Computed values

Compound	System	Functional	Closest I(ads)–Mo(surf) contact [Å]	Longest C-H bond length in the adsorbate [Å]	Carbon–carbon bond length in the adsorbate [Å]	d(C–I) in the adsorbate [Å]
CH$_{3}$CH$_{2}$I on CO-precovered Mo(110) (10.7 CO/nm²)	surface cell area 1.12 nm²	rev-vdW-DF2	2.83	1.10	1.50	2.26